Computed values

mBEEF run on AuAg7 (space group Fm-3m), neutral O interstitial, 32-atom cell (remark: doubtful) finished: electronic density of states near the Fermi level (within about 0.4 eV) = 0.275 states/eV per atom
GGA-PBEsol run on VFeRh14 (space group P4/mmm), neutral Rh vacancy (site 4 of 5), 32-atom cell finished: electronic density of states near the Fermi level (within about 0.4 eV) = 1.240 states/eV per atom, spin polarisation in the vicinity of the Fermi level = 2.81 %, M_tot per cell = 5.9 Bohr magnetons, largest single-site spin moment (m_max) = 2.837 Bohr magnetons
v2-sregTM run on intermetallic MgIr2In (space group P4/mmm), neutral indium vacancy defect, 32 atoms/cell finished: electronic density of states near the Fermi level (within about 0.4 eV) = 0.532 states/eV per atom
r²SCAN run on intermetallic TiW7 (space group P4/mmm), neutral tungsten vacancy defect (site 4 of 4), 32 atoms/cell finished: electronic density of states near the Fermi level (within about 0.4 eV) = 0.540 states/eV per atom
HISS run on intermetallic Ca2PdCuAl4 (space group Amm2), neutral palladium vacancy defect, 32 atoms/cell finished: electronic density of states near the Fermi level (within about 0.4 eV) = 0.304 states/eV per atom
HSE run on theta-Al2Cu (space group I4/mcm), Li substituting for Al, 6.25% Li finished: electronic density of states near the Fermi level (within about 0.4 eV) = 0.292 states/eV per atom
HSE03 run on A15 RhCr3 (space group Pm-3n), lutetium substituting for rhodium, dopant: Lu, 25% finished: electronic density of states near the Fermi level (within about 0.4 eV) = 0.929 states/eV per atom
HSE run on intermetallic Pd4Au3Al (space group I4/mmm), neutral gold vacancy defect (next to 4 Al and 8 Pd), 32 atoms/cell finished: electronic density of states near the Fermi level (within about 0.4 eV) = 0.215 states/eV per atom
HSE12s run on intermetallic Mg2Au4AgZn (space group P4/mmm), neutral nitrogen interstitial defect, 32 atoms/cell finished: electronic density of states near the Fermi level (within about 0.4 eV) = 0.218 states/eV per atom
HSE run on NiAlGe (space group F-43m) finished: electronic density of states near the Fermi level (within about 0.4 eV) = 0.270 states/eV per atom
LAK run on Au4GeP10 (space group R3m), neutral phosphorus antisite on the gold site (4-fold site), 30 atoms/cell finished: electronic density of states near the Fermi level (within about 0.4 eV) = 0.211 states/eV per atom
MVS run on ZrHfSe2Te2 (space group P-3m1), neutral zirconium vacancy defect, 48 atoms/cell (remark: doubtful: the cell, or its vacuum, may be too small for this result) finished: electronic density of states near the Fermi level (within about 0.4 eV) = 0.102 states/eV per atom
HSE run on intermetallic Nb2Pt9Al (space group P4/mmm) finished: electronic density of states near the Fermi level (within about 0.4 eV) = 0.540 states/eV per atom
vdW-DF2 run on CuZn2GaSe4 (copper zinc gallium selenide) (space group R3m) finished: electronic density of states near the Fermi level (within about 0.4 eV) = 0.221 states/eV per atom
rMS-RPBEl run on Ga4N2AsSb (space group P-4m2) (remark: doubtful) finished: electronic density of states near the Fermi level (within about 0.4 eV) = 0.182 states/eV per atom
rev-vdW-DF2 run on TaHfS2Te2 (space group P3m1), neutral tellurium vacancy defect (next to 3 Ta), 24 atoms/cell finished: electronic density of states near the Fermi level (within about 0.4 eV) = 0.370 states/eV per atom